DFT results

PBE0-D3(BJ)//ωB97X-D3(BJ) run on gas-phase ion-pair formation e⁻ + CoH(chd) → Co(chd)⁺ + H⁻ + e⁻, chd: 1,3-cyclohexadiene (remark: not checked against measurements) finished: thermochemical threshold energy at 0 K = 8.24 eV
r2SCAN-D4//ωB97X-D3(BJ) run on gas-phase dissociative ionization e⁻ + Hf(MeCp)2 → Hf(MeCp)⁺ + MeCp + 2 e⁻ (remark: not checked against measurements; a ground state's spin is unsure) finished: thermochemical threshold energy at 0 K = 10.32 eV
PBE0-D3(BJ)//ωB97X-D3(BJ) run on reaction AlBr₃(g) + e⁻ → AlBr₂(g) + Br⁻(g) (remark: not checked against measurements) finished: thermochemical threshold energy at 0 K = 0.82 eV
ωB97M-V//ωB97X-D3(BJ) run on Cl atom elimination upon electron attachment to isolated NCl₃ yielding NCl₂⁻ as fragments held weakly together (remark: not checked against measurements) finished: thermochemical threshold energy at 0 K = -0.62 eV
B2GP-PLYP-D3(BJ)//ωB97X-D3(BJ) run on gas-phase dissociative ionization e⁻ + Se(NMe2)(OH) → Se(OH)⁺ + NMe2 + 2 e⁻ (remark: not checked against measurements) finished: thermochemical threshold energy at 0 K = 11.33 eV
CCSD(T)//ωB97X-D3(BJ) run on gas-phase ion-pair formation e⁻ + AlMe2Ph → AlMePh⁺ + CH3⁻ + e⁻ (remark: not checked against measurements) finished: thermochemical threshold energy at 0 K = 9.63 eV
PBE0-D3(BJ)//ωB97X-D3(BJ) run on gas-phase ion-pair formation e⁻ + CuCl(C2Me2) → Cu(C2Me2)⁺ + Cl⁻ + e⁻, C2Me2: 2-butyne (remark: not checked against measurements) finished: thermochemical threshold energy at 0 K = 7.18 eV
PBE0-D3(BJ)//ωB97X-D3(BJ) run on gas-phase ion-pair formation e⁻ + ZrCp(OH)3 → Zr(OH)3⁺ + Cp⁻ + e⁻ (remark: not checked against measurements) finished: thermochemical threshold energy at 0 K = 8.45 eV
ωB97M-V//ωB97X-D3(BJ) run on dissociative electron capture by gaseous AlF₂Cl to give AlFCl⁻ and atomic fluorine (remark: not checked against measurements) finished: thermochemical threshold energy at 0 K = 4.35 eV
PBE0-D3(BJ)//ωB97X-D3(BJ) run on polar dissociation of an isolated (CF₃)₂C=CH₂ molecule to (CF₃)₂CCH⁺ and H⁻ by electron impact, parent molecule: hexafluoroisobutene (remark: not checked against measurements) finished: thermochemical threshold energy at 0 K = 13.82 eV
ωB97M-V//ωB97X-D3(BJ) run on the gas-phase dissociative ionization e⁻ + ZrCl3(OSiH3) → ZrCl3 + SiH3O⁺ (rearranged) + 2 e⁻ (remark: not checked against measurements) finished: thermochemical threshold energy at 0 K = 11.78 eV
ωB97M-V//ωB97X-D3(BJ) run on dissociative electron ionisation of an isolated PtOCl₂ molecule into PtCl₂⁺, atomic oxygen and 2 outgoing electrons (remark: not checked against measurements; a ground state's spin is unsure) finished: thermochemical threshold energy at 0 K = 12.90 eV
r2SCAN-D4//ωB97X-D3(BJ) run on gas-phase dissociative ionization e⁻ + InMe(OSiMe3) → In(OSiMe3)⁺ + CH3 + 2 e⁻ (remark: not checked against measurements) finished: thermochemical threshold energy at 0 K = 8.78 eV
r2SCAN-D4//ωB97X-D3(BJ) run on gas-phase dissociative ionization e⁻ + InMe2(OPh) → InMe(OPh)⁺ + CH3 + 2 e⁻ (remark: not checked against measurements) finished: thermochemical threshold energy at 0 K = 9.10 eV
ωB97M-V//ωB97X-D3(BJ) run on gas-phase dissociative ionization e⁻ + Se(iPr)Cl → SeCl + iPr⁺ + 2 e⁻ (remark: not checked against measurements) finished: thermochemical threshold energy at 0 K = 9.76 eV
B2GP-PLYP-D3(BJ)//ωB97X-D3(BJ) run on ionizing electron–RuCl(CO)₄ collision producing RuCl(CO)₃ + CO⁺ + 2e in the gas phase (remark: not checked against measurements) finished: thermochemical threshold energy at 0 K = 15.20 eV
PBE0-D3(BJ)//ωB97X-D3(BJ) run on gas-phase dissociative electron attachment e⁻ + GeMe3(NHtBu) → GeMe2(NHtBu)⁻ + CH3 (remark: not checked against measurements) finished: thermochemical threshold energy at 0 K = 1.99 eV
r2SCAN-D4//ωB97X-D3(BJ) run on the gas-phase dissociative electron attachment e⁻ + SnH(OMe) → SnH⁻ + OCH3 (remark: not checked against measurements) finished: thermochemical threshold energy at 0 K = 1.81 eV
B2GP-PLYP-D3(BJ)//ωB97X-D3(BJ) run on gas-phase dissociative ionization e⁻ + In(C5Me5)Me2 → In(C5Me5)Me⁺ + CH3 + 2 e⁻ (remark: not checked against measurements) finished: thermochemical threshold energy at 0 K = 7.76 eV
ωB97M-V//ωB97X-D3(BJ) run on the gas-phase dissociative ionization e⁻ + TaCl4(StBu) → TaCl4 + StBu⁺ (rearranged) + 2 e⁻ (remark: not checked against measurements) finished: thermochemical threshold energy at 0 K = 8.89 eV
B2GP-PLYP-D3(BJ)//ωB97X-D3(BJ) run on dissociative electron capture by gaseous CoHCl₂ to give CoCl₂⁻ and atomic hydrogen (remark: not checked against measurements; spin-contaminated) finished: thermochemical threshold energy at 0 K = -1.86 eV
B2GP-PLYP-D3(BJ)//ωB97X-D3(BJ) run on gas-phase dissociative electron attachment e⁻ + Al(allyl)2 → Al(allyl) + allyl⁻ (remark: not checked against measurements) finished: thermochemical threshold energy at 0 K = 0.70 eV
CCSD(T)//ωB97X-D3(BJ) run on dissociative electron attachment to gas-phase Si₅H₁₂ producing Si(SiH₃)₃⁻ and SiH₃ (remark: not checked against measurements) finished: thermochemical threshold energy at 0 K = 0.67 eV
r2SCAN-D4//ωB97X-D3(BJ) run on the gas-phase ion-pair formation e⁻ + SiCl3(OiPr) → SiCl2(OiPr)⁺ + Cl⁻ + e⁻ (remark: not checked against measurements) finished: thermochemical threshold energy at 0 K = 8.27 eV
B2GP-PLYP-D3(BJ)//ωB97X-D3(BJ) run on gas-phase dissociative ionization e⁻ + InH(OMe) → In(OMe)⁺ + H + 2 e⁻ (remark: not checked against measurements) finished: thermochemical threshold energy at 0 K = 9.06 eV
B2GP-PLYP-D3(BJ)//ωB97X-D3(BJ) run on the gas-phase dissociative electron attachment e⁻ + MoO2Cl(OtBu) → MoOCl(OtBu) + O⁻ (remark: not checked against measurements) finished: thermochemical threshold energy at 0 K = 5.30 eV
PBE0-D3(BJ)//ωB97X-D3(BJ) run on electron-induced dipolar dissociation of gaseous NiFCl into F⁻ and NiCl⁺ (remark: not checked against measurements) finished: thermochemical threshold energy at 0 K = 10.51 eV
ωB97M-V//ωB97X-D3(BJ) run on AsS + S⁺ + 2e⁻ channel in the electron ionization of gas-phase AsS₂ (remark: not checked against measurements) finished: thermochemical threshold energy at 0 K = 12.90 eV
PBE0-D3(BJ)//ωB97X-D3(BJ) run on gas-phase dissociative electron attachment e⁻ + TeCl(NHMe) → TeCl⁻ + NHMe (remark: not checked against measurements) finished: thermochemical threshold energy at 0 K = -0.13 eV
r2SCAN-D4//ωB97X-D3(BJ) run on process SnOBr₂(g) + e⁻ → SnOBr⁺(g, rearranged) + Br(g) + 2e⁻ (remark: not checked against measurements) finished: thermochemical threshold energy at 0 K = 10.87 eV
ωB97M-V//ωB97X-D3(BJ) run on the gas-phase ion-pair formation e⁻ + GaCl2(NSi2H6) → GaCl(NSi2H6)⁺ + Cl⁻ + e⁻ (remark: not checked against measurements) finished: thermochemical threshold energy at 0 K = 7.98 eV
ωB97M-V//ωB97X-D3(BJ) run on the gas-phase dissociative electron attachment e⁻ + tBu-amd → (CH3)3CNCNC(CH3)3 + CH3⁻, parent molecule: the neutral radical of the N,N'-di-tert-butylacetamidinato ligand (remark: not checked against measurements) finished: thermochemical threshold energy at 0 K = 0.60 eV